Relaxed structures from a DFT study of Mg at the coincidence interface of Ir(111) with bcc Ta(110)

They can include metastable forms and reference structures, such as a clean host or a free molecule. Learned potentials proposed many of the starting structures, and made any amorphous part.

A slab (Ir71MgTa40), relaxed in r2SCAN with the first 22 atoms held:
112
Lattice="-4.078 7.0634 0 -6.7967 -7.0634 0 0 0 33.3" pbc="T T F"
Ta -5.884 -4.932 13.444
Ta -3.513 -3.5 13.44
Ta -6.576 -2.019 13.402
Ta -9.434 -0.747 13.437
Ta -3.997 -0.747 13.437
Ta -7.019 0.836 13.43
Ta -1.581 0.836 13.43
Ta -4.524 2.131 13.444
Ta -2.153 3.563 13.44
Ta -5.216 5.044 13.402
Ir -7.077 -4.745 15.714
Ir -8.327 -2.372 15.716
Ir -5.56 -2.445 15.664
Ir -2.89 -2.372 15.716
Ir -2.92 2.25 15.705
Ir -8.357 2.25 15.705
Ir -5.717 2.318 15.714
Ir -4.201 4.618 15.664
Ir -7.022 -0.145 15.756
Ir -1.585 -0.145 15.756
Ir -9.772 0.006 15.806
Ir -4.335 0.006 15.806
Ta -7.439 -4.192 6.504
Ta -4.983 -2.78 6.502
Ta -7.979 -1.367 6.505
Ta -2.541 -1.367 6.506
Ta -5.534 0.045 6.504
Ta -0.097 0.045 6.504
Ta -8.525 1.455 6.509
Ta -3.088 1.455 6.51
Ta -6.081 2.871 6.504
Ta -3.624 4.283 6.502
Ta -3.495 -3.488 8.745
Ta -2.136 3.575 8.745
Ta -5.939 -4.899 8.756
Ta -6.487 -2.077 8.752
Ta -9.478 -0.661 8.752
Ta -4.04 -0.661 8.753
Ta -7.024 0.751 8.755
Ta -1.586 0.751 8.755
Ta -4.58 2.164 8.756
Ta -5.127 4.987 8.752
Ta -7.417 -4.2 11.082
Ta -5.003 -2.776 11.066
Ta -7.987 -1.364 11.079
Ta -2.55 -1.365 11.079
Ta -5.527 0.041 11.102
Ta -0.09 0.041 11.102
Ta -8.524 1.461 11.087
Ta -3.087 1.461 11.087
Ta -6.058 2.863 11.082
Ta -3.644 4.287 11.066
Ir -5.673 -5.525 18.008
Ir -7 -3.19 17.963
Ir -4.267 -3.22 17.988
Ir -5.646 -0.862 17.996
Ir -8.398 -0.829 18.009
Ir -2.959 -0.827 18.016
Ir -7.02 1.487 17.992
Ir -4.314 1.537 18.02
Ir -1.583 1.489 17.993
Ir -2.908 3.843 17.99
Ir -5.639 3.872 17.965
Ir -4.287 6.202 17.995
Ir -7.011 -6.341 20.201
Ir -8.361 -3.979 20.199
Ir -5.648 -3.974 20.202
Ir -9.732 -1.637 20.213
Ir -7.016 -1.633 20.205
Ir -4.295 -1.639 20.203
Ir -1.575 -1.632 20.207
Ir -8.381 0.728 20.203
Ir -5.664 0.719 20.211
Ir -2.935 0.731 20.224
Ir -7.001 3.081 20.201
Ir -4.289 3.092 20.204
Ir -7.014 -4.769 22.423
Ir -8.373 -2.415 22.44
Ir -5.653 -2.416 22.429
Ir -2.93 -2.414 22.434
Ir -9.73 -0.06 22.438
Ir -7.007 -0.054 22.421
Ir -4.294 -0.065 22.429
Ir -1.575 -0.057 22.422
Ir -8.369 2.292 22.429
Ir -5.65 2.301 22.425
Ir -2.93 2.295 22.422
Ir -4.289 4.65 22.435
Ir -5.652 -5.574 24.649
Ir -7.028 -3.188 24.648
Ir -4.29 -3.2 24.634
Ir -5.657 -0.843 24.622
Ir -2.929 -0.831 24.624
Ir -7.004 1.509 24.619
Ir -4.282 1.503 24.627
Ir -1.583 1.505 24.611
Ir -5.627 3.878 24.648
Ir -8.389 -0.854 24.663
Ir -2.935 3.895 24.677
Ir -4.272 6.203 24.674
Ir -7.019 -6.283 26.802
Ir -8.339 -4.022 26.804
Ir -5.67 -3.988 26.819
Ir -1.639 -1.658 26.803
Ir -6.954 -1.634 26.799
Ir -4.296 -1.624 26.802
Ir -5.673 0.722 26.8
Ir -2.9 0.732 26.8
Ir -8.358 0.762 26.794
Ir -7 3.069 26.811
Ir -4.33 3.053 26.802
Mg -9.735 -1.63 27.302

A slab (Ir71MgTa40), relaxed in r2SCAN with the first 22 atoms held:
112
Lattice="-4.078 7.0634 0 -6.7967 -7.0634 0 0 0 33.3" pbc="T T F"
Ta -5.884 -4.932 13.444
Ta -3.513 -3.5 13.44
Ta -6.576 -2.019 13.402
Ta -9.434 -0.747 13.437
Ta -3.997 -0.747 13.437
Ta -7.019 0.836 13.43
Ta -1.581 0.836 13.43
Ta -4.524 2.131 13.444
Ta -2.153 3.563 13.44
Ta -5.216 5.044 13.402
Ir -7.077 -4.745 15.714
Ir -8.327 -2.372 15.716
Ir -5.56 -2.445 15.664
Ir -2.89 -2.372 15.716
Ir -2.92 2.25 15.705
Ir -8.357 2.25 15.705
Ir -5.717 2.318 15.714
Ir -4.201 4.618 15.664
Ir -7.022 -0.145 15.756
Ir -1.585 -0.145 15.756
Ir -9.772 0.006 15.806
Ir -4.335 0.006 15.806
Ta -7.438 -4.193 6.504
Ta -4.981 -2.781 6.502
Ta -7.978 -1.367 6.506
Ta -2.54 -1.367 6.506
Ta -5.533 0.044 6.504
Ta -0.096 0.045 6.504
Ta -8.524 1.455 6.51
Ta -3.087 1.455 6.509
Ta -6.079 2.871 6.504
Ta -3.622 4.283 6.501
Ta -3.494 -3.488 8.745
Ta -2.135 3.575 8.745
Ta -5.938 -4.899 8.756
Ta -6.485 -2.077 8.753
Ta -9.476 -0.661 8.752
Ta -4.039 -0.661 8.753
Ta -7.022 0.751 8.755
Ta -1.585 0.751 8.755
Ta -4.578 2.164 8.755
Ta -5.126 4.986 8.752
Ta -7.416 -4.201 11.082
Ta -5.003 -2.776 11.067
Ta -7.987 -1.365 11.079
Ta -2.549 -1.364 11.079
Ta -5.526 0.041 11.102
Ta -0.088 0.04 11.103
Ta -8.523 1.461 11.087
Ta -3.087 1.461 11.087
Ta -6.057 2.864 11.081
Ta -3.643 4.287 11.066
Ir -5.668 -5.523 18.024
Ir -6.999 -3.19 17.961
Ir -4.266 -3.219 17.987
Ir -5.646 -0.861 17.998
Ir -8.397 -0.831 18.005
Ir -2.959 -0.83 18.006
Ir -7.017 1.488 17.992
Ir -4.316 1.541 18.008
Ir -1.587 1.484 17.999
Ir -2.909 3.844 17.99
Ir -5.64 3.872 17.966
Ir -4.288 6.197 17.994
Ir -7.017 -6.343 20.204
Ir -8.359 -3.98 20.204
Ir -5.65 -3.977 20.198
Ir -9.729 -1.637 20.207
Ir -7.012 -1.63 20.206
Ir -4.298 -1.636 20.209
Ir -1.578 -1.633 20.208
Ir -8.383 0.73 20.197
Ir -5.656 0.719 20.208
Ir -2.933 0.732 20.196
Ir -7.002 3.079 20.207
Ir -4.289 3.088 20.206
Ir -7.011 -4.768 22.429
Ir -8.354 -2.408 22.441
Ir -5.649 -2.422 22.421
Ir -2.947 -2.412 22.447
Ir -9.727 -0.058 22.43
Ir -7.019 -0.056 22.424
Ir -4.282 -0.055 22.418
Ir -1.573 -0.06 22.431
Ir -8.366 2.297 22.439
Ir -5.656 2.279 22.441
Ir -2.931 2.297 22.432
Ir -4.292 4.645 22.431
Ir -5.653 -5.553 24.628
Ir -7.009 -3.202 24.647
Ir -4.303 -3.18 24.649
Ir -8.39 -0.852 24.649
Mg -5.651 -0.844 24.649
Ir -2.915 -0.831 24.65
Ir -7.005 1.487 24.646
Ir -4.288 1.507 24.646
Ir -1.581 1.501 24.63
Ir -5.654 3.862 24.642
Ir -2.921 3.877 24.64
Ir -4.291 6.217 24.634
Ir -7.014 -6.332 26.801
Ir -8.373 -3.996 26.803
Ir -5.649 -3.962 26.795
Ir -9.738 -1.62 26.813
Ir -7.009 -1.626 26.815
Ir -4.301 -1.619 26.814
Ir -8.354 0.718 26.798
Ir -5.653 0.713 26.817
Ir -2.95 0.718 26.807
Ir -7.018 3.075 26.795
Ir -4.289 3.09 26.802
Ir -5.647 5.427 26.808

A slab (Ir72MgTa40), relaxed in r2SCAN with the first 22 atoms held:
113
Lattice="-4.078 7.0634 0 -6.7967 -7.0634 0 0 0 33.3" pbc="T T F"
Ta -5.884 -4.932 13.444
Ta -3.513 -3.5 13.44
Ta -6.576 -2.019 13.402
Ta -9.434 -0.747 13.437
Ta -3.997 -0.747 13.437
Ta -7.019 0.836 13.43
Ta -1.581 0.836 13.43
Ta -4.524 2.131 13.444
Ta -2.153 3.563 13.44
Ta -5.216 5.044 13.402
Ir -7.077 -4.745 15.714
Ir -8.327 -2.372 15.716
Ir -5.56 -2.445 15.664
Ir -2.89 -2.372 15.716
Ir -2.92 2.25 15.705
Ir -8.357 2.25 15.705
Ir -5.717 2.318 15.714
Ir -4.201 4.618 15.664
Ir -7.022 -0.145 15.756
Ir -1.585 -0.145 15.756
Ir -9.772 0.006 15.806
Ir -4.335 0.006 15.806
Mg -5.931 -4.899 4.205
Ta -7.488 -4.159 6.521
Ta -4.992 -2.803 6.469
Ta -7.979 -1.369 6.456
Ta -2.542 -1.367 6.483
Ta -5.528 0.051 6.489
Ta -0.088 0.066 6.471
Ta -8.476 1.418 6.53
Ta -3.091 1.452 6.486
Ta -6.077 2.873 6.481
Ta -3.631 4.275 6.486
Ta -3.493 -3.49 8.741
Ta -4.032 -0.662 8.744
Ta -5.135 4.987 8.744
Ta -5.939 -4.9 8.757
Ta -6.485 -2.074 8.75
Ta -9.479 -0.665 8.75
Ta -7.004 0.738 8.786
Ta -1.588 0.752 8.751
Ta -4.579 2.164 8.762
Ta -2.155 3.587 8.774
Ta -7.413 -4.201 11.084
Ta -5.003 -2.78 11.066
Ta -7.987 -1.364 11.081
Ta -2.55 -1.366 11.076
Ta -5.522 0.036 11.1
Ta -0.089 0.045 11.101
Ta -8.528 1.464 11.091
Ta -3.086 1.463 11.089
Ta -6.059 2.862 11.084
Ta -3.648 4.293 11.063
Ir -5.674 -5.524 18.011
Ir -7 -3.19 17.967
Ir -4.269 -3.219 17.99
Ir -5.647 -0.862 17.995
Ir -8.398 -0.828 18.01
Ir -2.96 -0.828 18.01
Ir -7.021 1.488 17.994
Ir -4.315 1.54 18.011
Ir -1.583 1.488 17.994
Ir -2.909 3.844 17.99
Ir -5.64 3.873 17.966
Ir -4.287 6.202 17.995
Ir -7.016 -6.34 20.204
Ir -8.362 -3.983 20.203
Ir -5.649 -3.972 20.206
Ir -9.732 -1.636 20.206
Ir -7.015 -1.63 20.208
Ir -4.295 -1.636 20.206
Ir -1.578 -1.63 20.208
Ir -8.379 0.728 20.206
Ir -5.657 0.724 20.205
Ir -2.941 0.728 20.206
Ir -7.003 3.081 20.204
Ir -4.29 3.091 20.206
Ir -7.013 -4.766 22.426
Ir -8.371 -2.414 22.435
Ir -5.651 -2.414 22.432
Ir -2.934 -2.414 22.435
Ir -9.729 -0.058 22.431
Ir -7.011 -0.057 22.432
Ir -4.292 -0.058 22.431
Ir -1.574 -0.057 22.432
Ir -8.369 2.296 22.431
Ir -5.653 2.297 22.427
Ir -2.931 2.296 22.43
Ir -4.291 4.649 22.432
Ir -5.652 -5.552 24.638
Ir -7.01 -3.198 24.64
Ir -4.291 -3.198 24.642
Ir -8.372 -0.844 24.64
Ir -5.652 -0.844 24.64
Ir -2.934 -0.843 24.64
Ir -7.011 1.511 24.638
Ir -4.293 1.512 24.639
Ir -1.573 1.511 24.638
Ir -5.651 3.865 24.639
Ir -2.932 3.865 24.642
Ir -4.292 6.22 24.64
Ir -7.012 -6.334 26.81
Ir -8.372 -3.982 26.811
Ir -5.653 -3.981 26.81
Ir -9.732 -1.626 26.811
Ir -7.013 -1.628 26.811
Ir -4.295 -1.626 26.811
Ir -1.575 -1.628 26.811
Ir -8.369 0.727 26.81
Ir -5.653 0.73 26.81
Ir -2.932 0.727 26.81
Ir -7.012 3.081 26.811
Ir -4.294 3.082 26.81
